First-principles data

SrNbO3(001)/wz-AlN(0001)/SrNbO3(001) heterostructure in short circuit with SrO electrode termination at both interfaces, monodomain film of 8 cation layers, SrNbO3 in the cubic perovskite structure strained to match it, abrupt interfaces by PBEsol with a finer k-mesh on r²SCAN+rVV10 geometries (remark: the same calculation in r2SCAN+rVV10 missed its lab check; the electrode is strained by up to 5.7%; an electrode reconstructed; sensitive to spin; includes any change in the interface's bonding) -> electron barrier with polarization pointing away from the electrode minus that with it pointing toward the electrode 2.92 eV
short-circuited W(110)/Hf0.5Zr0.5O2(001)/W(110) capacitor with a polar Pca2_1 film, t = 8 cation layers, ordered alloy, ε_xx = ε_yy = +2%, bcc W strained to film, monodomain, abrupt interfaces, P = 0 for cubic fluorite by LDA on r²SCAN+rVV10 geometries (remark: the same calculation in r2SCAN+rVV10 missed its lab check; includes any change in the interface's bonding) -> electron barrier with polarization pointing away from the electrode minus that with it pointing toward the electrode -0.30 eV
(0001)-oriented wurtzite Al0.67Sc0.33N between shorted (110)-oriented platinum electrodes, thickness 8 cation planes, cation-ordered alloy (zigzag chains of the less abundant cation), fcc-Pt strained in plane to the ferroelectric, atomically sharp interfaces, monodomain by RPBE on r²SCAN+rVV10 geometries (remark: the same calculation in r2SCAN+rVV10 missed its lab check; the electrode is strained by up to 6.5%; includes any change in the interface's bonding) -> electron barrier with polarization pointing away from the electrode minus that with it pointing toward the electrode 0.15 eV
a shorted capacitor of wurtzite Al0.67Sc0.33N (0001) between Al(111) electrodes, 12 cation planes thick, ordered alloy with zigzag chains of the rarer cation, fcc Al strained to fit the film, abrupt single-domain model by PBEsol with a finer k-mesh on r²SCAN+rVV10 geometries (remark: the same calculation in r2SCAN+rVV10 missed its lab check; an electrode reconstructed; includes any change in the interface's bonding) -> electron barrier with polarization pointing away from the electrode minus that with it pointing toward the electrode -0.18 eV
a shorted capacitor of wurtzite AlN (0001) between Ta(111) electrodes, 8 cation planes thick, bcc Ta strained to fit the film, abrupt single-domain model by TASK on r²SCAN+rVV10 geometries (remark: the same calculation in r2SCAN+rVV10 missed its lab check; an electrode reconstructed; includes any change in the interface's bonding) -> electron barrier with polarization pointing away from the electrode minus that with it pointing toward the electrode -0.16 eV
short-circuited ZrN(111)/Al0.67Sc0.33N(0001)/ZrN(111) capacitor with a wurtzite film and N-terminated electrodes, single-domain film of 8 cation layers, zigzag-chain ordering of the minority cation, abrupt interfaces, rocksalt ZrN coherently strained to the film by LDA on r²SCAN+rVV10 geometries (remark: the same calculation in r2SCAN+rVV10 missed its lab check; an electrode reconstructed; includes any change in the interface's bonding) -> electron barrier with polarization pointing away from the electrode minus that with it pointing toward the electrode 0.70 eV
MoN(0001)/w-Ga0.67Sc0.33N(0001)/MoN(0001) junction in short circuit with N termination of both electrodes, abrupt-interface single-domain slab with 8 cation planes, minority cations forming ordered zigzag chains, film lattice imposed in plane on NiAs-type MoN by PBEsol with a finer k-mesh on r²SCAN+rVV10 geometries (remark: the same calculation in r2SCAN+rVV10 missed its lab check; an electrode reconstructed; includes any change in the interface's bonding) -> electron barrier with polarization pointing away from the electrode minus that with it pointing toward the electrode 0.21 eV
short-circuited Fe/BaTiO3/Fe heterostructure (tetragonal P4mm film, all layers (001)-oriented), t_FE = 17 cation layers, BaO-terminated, BCC Fe strained to the ferroelectric's lattice, sharp interfaces, single domain by r²SCAN+rVV10 (remark: this method missed its lab check; sensitive to the k-mesh; carriers spilled into the film in r2SCAN+rVV10, so barriers and fields reflect a pinned band edge, not the interface; includes any change in the interface's bonding) -> electron barrier with polarization pointing away from the electrode minus that with it pointing toward the electrode -0.03 eV, electron barrier change ΔΦ_n upon switching, scaled to the thick-film limit (polarization away from the electrode minus toward it) -0.04 eV, effective screening length of the metal–ferroelectric interface -0.005 Å
a shorted capacitor of tetragonal (P4mm) KNbO3 (001) between SrO-ended SrRuO3(001) electrodes, 17 cation planes thick, ending in NbO2, cubic perovskite SrRuO3 strained to fit the film, abrupt single-domain model by RPBE on r²SCAN+rVV10 geometries (remark: the same calculation in r2SCAN+rVV10 missed its lab check; carriers spilled into the film in r2SCAN+rVV10, so barriers and fields reflect a pinned band edge, not the interface; includes any change in the interface's bonding) -> electron barrier with polarization pointing away from the electrode minus that with it pointing toward the electrode 0.55 eV
short-circuited Pt/PbTiO3/Pt heterostructure (tetragonal P4mm film, all layers (001)-oriented), 13 cation planes thick, ending in PbO, fcc Pt strained to fit the film, abrupt single-domain model by TASK on r²SCAN+rVV10 geometries (remark: the same calculation in r2SCAN+rVV10 missed its lab check; includes any change in the interface's bonding) -> electron barrier with polarization pointing away from the electrode minus that with it pointing toward the electrode 0.44 eV
short-circuited capacitor of tetragonal P4mm KNbO3(001) with TiC(001) electrodes, 17 cation planes thick, ending in KO, rock-salt TiC strained to fit the film, abrupt single-domain model by LDA on r²SCAN+rVV10 geometries (remark: the same calculation in r2SCAN+rVV10 missed its lab check; the electrode is strained by up to 8.1%; sensitive to the k-mesh; carriers spilled into the film in r2SCAN+rVV10, so barriers and fields reflect a pinned band edge, not the interface; includes any change in the interface's bonding) -> electron barrier with polarization pointing away from the electrode minus that with it pointing toward the electrode 0.60 eV
shorted PbTiO3 FeCAP (P4mm phase, (001) orientation) with RuO2-terminated SrRuO3(001) on both sides, 17 cation planes thick, ending in PbO, cubic perovskite SrRuO3 strained to fit the film, abrupt single-domain model, with Sr in place of all the outermost cations at its top interface, at the bottom electrode by TASK on r²SCAN+rVV10 geometries (remark: the same calculation in r2SCAN+rVV10 missed its lab check; carriers spilled into the film in r2SCAN+rVV10, so barriers and fields reflect a pinned band edge, not the interface; sensitive to spin; a band edge is near the Fermi level in r2SCAN+rVV10, so carriers may spill into the film; includes any change in the interface's bonding) -> electron barrier with polarization pointing away from the electrode minus that with it pointing toward the electrode 1.12 eV
a shorted capacitor of polar (Pca21) HfO2 (001) between Ti(0001) electrodes, 8 cation planes thick, hcp Ti strained to fit the film, abrupt single-domain model, polarization counted from cubic fluorite by r²SCAN+rVV10 (remark: this method missed its lab check; includes any change in the interface's bonding) -> electron barrier with polarization pointing away from the electrode minus that with it pointing toward the electrode 0.35 eV, electron barrier change ΔΦ_n upon switching, scaled to the thick-film limit (polarization away from the electrode minus toward it) 0.37 eV, effective screening length of the metal–ferroelectric interface 0.030 Å
shorted FeCAP made of (001)-oriented Pca21 HfO2 and (0001)-oriented, nitrogen-terminated WN electrodes, single-domain slab with 8 cation planes, WN in the NiAs structure strained to fit it, atomically abrupt interfaces, polarization measured from the cubic fluorite structure by PBEsol on r²SCAN+rVV10 geometries (remark: the same calculation in r2SCAN+rVV10 missed its lab check; the electrode is strained by up to 6.7%; an electrode reconstructed; includes any change in the interface's bonding) -> electron barrier with polarization pointing away from the electrode minus that with it pointing toward the electrode -2.39 eV
SrMoO3(001)/wz-AlN(0001)/SrMoO3(001) heterostructure in short circuit with MoO2 electrode termination at both interfaces, 8 cation planes thick, cubic perovskite SrMoO3 strained to fit the film, single domain by PBEsol on r²SCAN+rVV10 geometries (remark: the same calculation in r2SCAN+rVV10 missed its lab check; an electrode reconstructed; an interface reacted; sensitive to spin; includes any change in the interface's bonding) -> electron barrier with polarization pointing away from the electrode minus that with it pointing toward the electrode 1.20 eV
short-circuited SrVO3(001)/Hf0.5Zr0.5O2(001)/SrVO3(001) capacitor with a polar Pca2_1 film and VO2-terminated electrodes, 8 cation planes thick, ordered alloy, cubic perovskite SrVO3 strained to fit the film, abrupt single-domain model, polarization counted from cubic fluorite by PBEsol on r²SCAN+rVV10 geometries (remark: the same calculation in r2SCAN+rVV10 missed its lab check; the electrode is strained by up to 6.8%; an electrode reconstructed; sensitive to spin; includes any change in the interface's bonding) -> electron barrier with polarization pointing away from the electrode minus that with it pointing toward the electrode -0.07 eV
shorted FeCAP made of (001)-oriented Pca21 Hf0.5Zr0.5O2 and (111)-oriented, titanium-terminated TiC electrodes, 8 cation layers, ordered alloy, rock-salt TiC strained to match the film, abrupt interfaces, single domain, polarization referenced to cubic fluorite by PBEsol on r²SCAN+rVV10 geometries (remark: the same calculation in r2SCAN+rVV10 missed its lab check; includes any change in the interface's bonding) -> electron barrier with polarization pointing away from the electrode minus that with it pointing toward the electrode 0.20 eV
polar o-phase (Pca21) Hf0.5Zr0.5O2(001) with VN(110) top and bottom contacts shorted together, 8 cation planes thick, ordered alloy, rock-salt VN strained to fit the film, single domain, polarization counted from cubic fluorite by PBEsol on r²SCAN+rVV10 geometries (remark: the same calculation in r2SCAN+rVV10 missed its lab check; the electrode is strained by up to 6.4%; an electrode reconstructed; an interface reacted; includes any change in the interface's bonding) -> electron barrier with polarization pointing away from the electrode minus that with it pointing toward the electrode 0.28 eV
short-circuited CoAl(001)/AlN(0001)/CoAl(001) capacitor with a wurtzite film and Al-terminated electrodes, 8-cation-layer film, CoAl electrodes (CsCl structure) strained to the film's lattice, monodomain, sharp interfaces by PBEsol on r²SCAN+rVV10 geometries (remark: the same calculation in r2SCAN+rVV10 missed its lab check; includes any change in the interface's bonding) -> electron barrier with polarization pointing away from the electrode minus that with it pointing toward the electrode -1.04 eV
short-circuited Mo(110)/Hf0.5Zr0.5O2(001)/Mo(110) capacitor with a polar Pca2_1 film, sharp-interface monodomain model, 8 cation planes, ordered alloy supercell, Mo (bcc, Im-3m) strained to the film's in-plane cell, cubic fluorite reference for P by RPBE on r²SCAN+rVV10 geometries (remark: the same calculation in r2SCAN+rVV10 missed its lab check; includes any change in the interface's bonding) -> electron barrier with polarization pointing away from the electrode minus that with it pointing toward the electrode 0.20 eV
a shorted capacitor of polar (Pca21) Hf0.5Zr0.5O2 (001) between Ti-ended TiN(111) electrodes, 6 cation planes thick, ordered alloy, rock-salt TiN strained to fit the film, abrupt single-domain model, polarization counted from cubic fluorite by TASK on r²SCAN+rVV10 geometries (remark: the same calculation in r2SCAN+rVV10 missed its lab check; the film is so thin that its interfaces distort its middle; includes any change in the interface's bonding) -> electron barrier with polarization pointing away from the electrode minus that with it pointing toward the electrode 0.42 eV
short-circuited Pt/BaTiO3/Pt heterostructure (tetragonal P4mm film, all layers (001)-oriented), 9 cation planes thick, ending in BaO, fcc Pt strained to fit the film, abrupt single-domain model by r²SCAN+rVV10 (remark: this method missed its lab check; the film is so thin that its interfaces distort its middle; includes any change in the interface's bonding) -> electron barrier with polarization pointing away from the electrode minus that with it pointing toward the electrode -0.26 eV, electron barrier change ΔΦ_n upon switching, scaled to the thick-film limit (polarization away from the electrode minus toward it) -0.21 eV, effective screening length of the metal–ferroelectric interface -0.027 Å
a shorted capacitor of tetragonal (P4mm) PbZr0.5Ti0.5O3 (001) between Pt(001) electrodes, 17 cation planes thick, ending in (Zr,Ti)O2, ordered alloy, fcc Pt strained to fit the film, abrupt single-domain model by PBEsol on r²SCAN+rVV10 geometries (remark: the same calculation in r2SCAN+rVV10 missed its lab check; includes any change in the interface's bonding) -> electron barrier with polarization pointing away from the electrode minus that with it pointing toward the electrode 0.40 eV
short-circuited TiN(111)/Al0.67Sc0.33N(0001)/TiN(111) capacitor with a wurtzite film and Ti-terminated electrodes, 8 cation planes thick, ordered alloy with zigzag chains of the rarer cation, rock-salt TiN strained to fit the film, single domain, with 1/3 N added for each outermost cation at its top interface, at the top electrode by LDA on r²SCAN+rVV10 geometries (remark: the same calculation in r2SCAN+rVV10 missed its lab check; the electrode is strained by up to 5.6%; an interface reacted; carriers spilled into the film in r2SCAN+rVV10, so barriers and fields reflect a pinned band edge, not the interface; includes any change in the interface's bonding) -> electron barrier with polarization pointing away from the electrode minus that with it pointing toward the electrode -1.73 eV